Formula; Space group; Method; Calculated Eg [eV]
AuCuCs2Br6; P4/mmm; r²SCAN+rVV10; 0.00
ZrYO2N; P63cm; r2SCAN; 2.45
CaPtC2N2; Cmcm; r2SCAN; 0.36
KNa2BN2; I4/mmm; HSE06; 3.16
Li3Ge; R-3m; PBE; 0.00
LiMnRuBr6; P-31c; r²SCAN+U+rVV10; 0.50
GdO(OH); Pmn21; r²SCAN+rVV10; 4.97
PdTl2Cl4F2; I4/mmm; r²SCAN+rVV10; 0.66
CsLu3O5; Pnma; r²SCANh; 4.97
Li3SbSe4; P-43m; HSE06; 2.89
PbFCl-type calcium fluoride bromide; -; HSE06; 6.51
SnZr2PbO6; R3m; r²SCANh; 3.62
Hf2Be3O7; P-421m; DD-r²SCANH with spin-orbit coupling; 6.67
LaPdO3; R-3c; PBEsol; 0.00
Ru2LiSi2; I4/mmm; PBE; 0.00
PtTi2H2; I4/mmm; rev-vdW-DF2; 0.00